Computed values

| formula | case | theory | remark | result |
|---|---|---|---|---|
| the aqueous cleavage of the In-O bond of In(OH)2(H2O)-OGa(OH)2(H2O) (a cluster model of an oxide of In, Ga, Zn or Sn, such as IGZO or ITO) by H3PO4 | 3 further explicit waters, etchant at 1 mol/L, a path on which the metal first binds the new group | PBE0-D3(BJ)/SMD//B3LYP-D4 | this method missed its lab check; includes the metal's uptake of water; the metal may hold too few waters; forms with a further bridge, which can be much lower, were left out | Gibbs energy of the first transition state relative to the separated reactants (In-O forms, 25 °C) -43.3 kJ/mol; Gibbs energy of the intermediate relative to the separated reactants (with the bond whole and a new group other than water on the metal, 25 °C) -97.4 kJ/mol; Gibbs energy of the second transition state relative to the separated reactants (In-O breaks, 25 °C) -52.8 kJ/mol; Gibbs energy of the product complex relative to the separated reactants (25 °C) -89.6 kJ/mol |
| the aqueous oxidation of the Si-Si bond of SiHF2-SiH3 (a cluster model of silicon) by H2O2 with HF | 3 further explicit waters, etchant at 1 mol/L, its parts already together, multistep oxidation | PBE0-D3(BJ)/SMD//B3LYP-D4 | this method missed its lab check; in ωB97M-V/SMD it lies below a neighboring minimum, so is no barrier from that side | Gibbs energy of the first transition state relative to the separated reactants (Si-O forms and H transfer, 25 °C) 33.3 kJ/mol |
| aqueous oxidation of the Si-Si bond of SiH(OH)-SiH2 in the ring SiH(OH)(SiH2)5 (a cluster model of amorphous silicon) by peracetic acid | 1 M etchant, +3 explicit H2O, multi-step oxidation | r2SCAN-D4/SMD//B3LYP-D4 | this method missed its lab check; in ωB97M-V/SMD it lies below a neighboring minimum, so is no barrier from that side | Gibbs energy of the first transition state relative to the separated reactants (Si-O forms and 2 H transfers, 25 °C) 51.6 kJ/mol |
| aqueous-phase hydrolysis of the Ge-O linkage by H$_{3}$O⁺ in the GeH(SiH$_{3}$)$_{2}$-OH cluster representing SiGe | explicit solvation by 3 further H2O, 1 mol dm⁻³ etchant, by an associative mechanism | LC-ωPBE-D3(BJ)/SMD//B3LYP-D4 | this method missed its lab check; in ωB97M-V/SMD it lies below a neighboring minimum, so is no barrier from that side | Gibbs energy of the first transition state relative to the separated reactants (Ge-O forms and H transfer, 25 °C) 19.8 kJ/mol |
| the aqueous oxidation of the Si-Si bond of SiH(OSiH3)(SiH3)-SiH3 (a cluster model of silicon's native oxide) by H2O2 with NH3 | 3 further explicit waters, etchant at 1 mol/L, its parts already together, multistep oxidation | ωB97M-V/C-PCM//B3LYP-D4 | this method missed its lab check; in ωB97M-V/SMD it lies below a neighboring minimum, so is no barrier from that side | Gibbs energy of the first transition state relative to the separated reactants (Si-O forms and H transfer, 25 °C) 34.5 kJ/mol |
| GeF$_{3}$–SiH$_{3}$ + H2O (aqueous Ge–Si cleavage, SiGe cluster model) | pure water, 3 explicit water molecules added, via the associative pathway | PBE0-D3(BJ)/SMD//B3LYP-D4 | this method missed its lab check | Gibbs energy of the first transition state relative to the separated reactants (Ge-O forms and 2 H transfers, 25 °C) 57.2 kJ/mol; Gibbs energy of the second transition state relative to the separated reactants (Ge-Si breaks and H transfer, 25 °C) 179.8 kJ/mol; Gibbs energy of the product complex relative to the separated reactants (25 °C) 5.7 kJ/mol |
| Si–H bond scission by HF(aq) in the SiH(SiH$_{3}$)(OH)–H cluster model of Si | explicit solvation by 3 further H2O, 1 mol dm⁻³ etchant, by an associative mechanism | ωB97M-V/C-PCM//B3LYP-D4 | this method missed its lab check; in ωB97M-V/SMD it lies below a neighboring minimum, so is no barrier from that side | Gibbs energy of the first transition state relative to the separated reactants (Si-F forms and 2 H transfers, 25 °C) 63.5 kJ/mol |
| aqueous reaction of the HF$_{2}$⁻ ion with Zr(OH)$_{3}$–OSi(OH)$_{3}$ (a molecular model of zirconium silicate) to cleave the Zr–O linkage | 3 additional explicit H₂O, etchant at 1 mol L⁻¹, path starting with binding of the new group at the metal center | ωB97M-V/SMD//B3LYP-D4 | this method missed its lab check; includes the metal's uptake of water; the metal may hold too few waters; forms with a further bridge, which can be much lower, were left out | Gibbs energy of the first transition state relative to the separated reactants (Zr-F forms, 25 °C) -21.8 kJ/mol |
| breaking of the Ge-O bond in a cluster model of GeO, Ge(OH)-OGeOH, by HF with H$_{3}$O⁺ participation in the aqueous phase | associative route in 1 M pre-associated etchant with 3 extra explicit solvent waters | ωB97M-V/SMD//B3LYP-D4 | this method missed its lab check; no saddle was found, so a constrained structure stands in for it | Gibbs energy of the first transition state relative to the separated reactants (Ge-O forms, 25 °C) 15.3 kJ/mol |
| cleavage of the Sn–O bond by H$_{3}$PO$_{4}$ in water for the SnF$_{3}$-OSn(OH)$_{3}$ cluster model of SnO$_{2}$ | 3 additional explicit H₂O, etchant at 1 mol L⁻¹, path starting with binding of the new group at the metal center | ωB97M-V/SMD//B3LYP-D4 | this method missed its lab check; no saddle was found, so a constrained structure stands in for it; includes the metal's uptake of water; the metal may hold too few waters; forms with a further bridge, which can be much lower, were left out | Gibbs energy of the first transition state relative to the separated reactants (Sn-O forms, 25 °C) -119.7 kJ/mol; Gibbs energy of the second transition state relative to the separated reactants (Sn-O breaks, 25 °C) -114.1 kJ/mol |
| the aqueous oxidation of the Si-Si bond of SiH(OH)-SiH2 in the ring SiH(OH)(SiH2)3 (a cluster model of amorphous silicon) by H2O2 | 3 further explicit waters, etchant at 1 mol/L, multistep oxidation | DLPNO-CCSD(T)/CBS//B3LYP-D4 plus ωB97M-V/SMD solvation | this method missed its lab check; in ωB97M-V/SMD it lies below a neighboring minimum, so is no barrier from that side | Gibbs energy of the first transition state relative to the separated reactants (Si-O forms and H transfer, 25 °C) 67.0 kJ/mol |
| aqueous oxidation of the Si-B bond of SiF3-BH3⁻ (a cluster model of boron-doped silicon) by peracetic acid | 1 M etchant, +3 explicit H2O, multi-step oxidation | ωB97M-V/SMD//B3LYP-D4 | this method missed its lab check; in ωB97M-V/SMD it lies below a neighboring minimum, so is no barrier from that side | Gibbs energy of the first transition state relative to the separated reactants (Si-O forms and 2 H transfers, 25 °C) 93.8 kJ/mol |
| cleavage of the Ga–N bond by HCl in water for the GaCl$_{2}$(H$_{2}$O)-NH$_{2}$ cluster model of GaN | 3 more waters included explicitly, 1 mol dm⁻³ etchant with its components already associated, metal first takes up the new ligand | PBE0-D3(BJ)/SMD//B3LYP-D4 | this method missed its lab check; includes the metal's uptake of water; the metal may hold too few waters | Gibbs energy of the first transition state relative to the separated reactants (Ga-Cl forms, 25 °C) 20.3 kJ/mol; Gibbs energy of the second transition state relative to the separated reactants (Ga-N breaks and H transfer, 25 °C) 31.3 kJ/mol |
| the aqueous cleavage of the Si-H bond of Si(SiH3)F2-H (a cluster model of silicon) by NH2O⁻ | 3 further explicit waters, etchant at 1 mol/L, associative path | ωB97M-V/SMD//B3LYP-D4 | this method missed its lab check; in ωB97M-V/SMD it lies below a neighboring minimum, so is no barrier from that side | Gibbs energy of the first transition state relative to the separated reactants (Si-O forms and H transfer, 25 °C) 20.4 kJ/mol |
| breaking of the Si-Sn bond in a cluster model of SiGeSn, SiH$_{2}$(OH)-SnH$_{3}$, on reaction with F⁻ in the aqueous phase | explicit solvation by 3 further H2O, 1 mol dm⁻³ etchant, by an associative mechanism | DLPNO-CCSD(T)/CBS//B3LYP-D4 plus ωB97M-V/SMD solvation | this method missed its lab check; no saddle was found, so a constrained structure stands in for it | Gibbs energy of the first transition state relative to the separated reactants (Si-F forms, 25 °C) 41.8 kJ/mol |
| Ga–As bond-breaking reaction of the GaAs model cluster Ga(OH)$_{2}$(H$_{2}$O)-AsH$_{2}$ with AcOH in water | 3 additional explicit H₂O, etchant at 1 mol L⁻¹, path starting with binding of the new group at the metal center | ωB97M-V/C-PCM//B3LYP-D4 | this method missed its lab check; in ωB97M-V/SMD it lies below a neighboring minimum, so is no barrier from that side; includes the metal's uptake of water; the metal may hold too few waters | Gibbs energy of the first transition state relative to the separated reactants (Ga-O forms and H transfer, 25 °C) -17.3 kJ/mol |
| aqueous-phase Ge–O bond cleavage by H2O in the Ge(OH)$_{3}$-OSiH$_{3}$ model cluster for the oxide of SiGe | pure water, 6 explicit water molecules added, via the associative pathway | ωB97M-V/SMD//B3LYP-D4 | this method missed its lab check; in ωB97M-V/SMD it lies below a neighboring minimum, so is no barrier from that side | Gibbs energy of the first transition state relative to the separated reactants (Ge-O forms, 25 °C) 23.3 kJ/mol; Gibbs energy of the second transition state relative to the separated reactants (H transfer, 25 °C) 32.0 kJ/mol |
| breaking of the Si-O bond of SiH$_{3}$-OH by acid hydrolysis with H$_{3}$O⁺ as the aqueous etchant | explicit solvation by 3 further H2O, 1 mol dm⁻³ etchant, by an associative mechanism | LC-ωPBE-D3(BJ)/SMD//B3LYP-D4 | this method missed its lab check; in ωB97M-V/SMD it lies below a neighboring minimum, so is no barrier from that side; probably too high, as the hydronium must stay beside the bond | Gibbs energy of the first transition state relative to the separated reactants (Si-O forms and H transfer, 25 °C) 37.8 kJ/mol; Gibbs energy of the second transition state relative to the separated reactants (Si-O breaks and H transfer, 25 °C) 45.9 kJ/mol |
| aqueous cleavage of the Hf-N bond of Hf(NH2)3-NHHf(NH2)3 (a cluster model of a nitrogen-rich nitride of Hf) by H2O2 (keeping its O-O bond) | 3 additional explicit H₂O, etchant at 1 mol L⁻¹, path starting with binding of the new group at the metal center | LC-ωPBE-D3(BJ)/SMD//B3LYP-D4 | this method missed its lab check; in ωB97M-V/SMD it lies below a neighboring minimum, so is no barrier from that side; includes the metal's uptake of water; the metal may hold too few waters; forms with a further bridge, which can be much lower, were left out | Gibbs energy of the first transition state relative to the separated reactants (Hf-O forms, 25 °C) -353.9 kJ/mol |
| aqueous oxidation of the Ge-Ge bond of Ge(OGeH3)3-GeH3 (a cluster model of germanium under its native oxide) by H2O2 | 1 M etchant, +3 explicit H2O, multi-step oxidation | ωB97M-V/SMD//B3LYP-D4 | this method missed its lab check; in ωB97M-V/SMD it lies below a neighboring minimum, so is no barrier from that side | Gibbs energy of the first transition state relative to the separated reactants (Ge-O forms and 2 H transfers, 25 °C) 81.5 kJ/mol |
| reaction of HF$_{2}$⁻ with SiF$_{3}$-CH$_{2}$NH$_{2}$ in water that breaks the Si-C bond (cluster model of an as-made or post-plasma low-k film) | explicit solvation by 3 further H2O, 1 mol dm⁻³ etchant, by an associative mechanism | DLPNO-CCSD(T)/CBS//B3LYP-D4 plus ωB97M-V/SMD solvation | this method missed its lab check; no saddle was found, so a constrained structure stands in for it | Gibbs energy of the first transition state relative to the separated reactants (Si-F forms, 25 °C) 13.3 kJ/mol |
| oxidation by aqueous H$_{2}$SO$_{5}$ of the Si–Si bond in silicon modeled as a SiF$_{3}$–SiH$_{3}$ cluster | microsolvated by 3 additional waters, 1 M etchant with its components preassociated, oxidation via a stepwise route | LC-ωPBE-D3(BJ)/SMD//B3LYP-D4 | this method missed its lab check; in ωB97M-V/SMD it lies below a neighboring minimum, so is no barrier from that side | Gibbs energy of the first transition state relative to the separated reactants (Si-O forms and H transfer, 25 °C) 59.3 kJ/mol |
| aqueous-phase hydrolysis of the Si-N linkage by H$_{3}$O⁺ in the SiF$_{3}$-NHSi(CH$_{3}$)$_{3}$ cluster representing SiCN | explicit solvation by 3 further H2O, 1 mol dm⁻³ etchant, by an associative mechanism | ωB97M-V/C-PCM//B3LYP-D4 | this method missed its lab check; in ωB97M-V/SMD it lies below a neighboring minimum, so is no barrier from that side; probably too high, as the hydronium must stay beside the bond | Gibbs energy of the first transition state relative to the separated reactants (Si-O forms, 25 °C) 57.8 kJ/mol; Gibbs energy of the second transition state relative to the separated reactants (H transfer, 25 °C) 60.5 kJ/mol |
| aqueous cleavage of the Si-O bond of Si(CH3)(OH)2-OSiH3 (a cluster model of a low-k organosilicate) by H2O2 (keeping its O-O bond) | explicit solvation by 3 further H2O, 1 mol dm⁻³ etchant, by an associative mechanism | PBE0-D3(BJ)/SMD//B3LYP-D4 | this method missed its lab check; in ωB97M-V/SMD it lies below a neighboring minimum, so is no barrier from that side | Gibbs energy of the first transition state relative to the separated reactants (Si-O forms and 2 H transfers, 25 °C) 90.8 kJ/mol; Gibbs energy of the second transition state relative to the separated reactants (H transfer, 25 °C) 94.6 kJ/mol |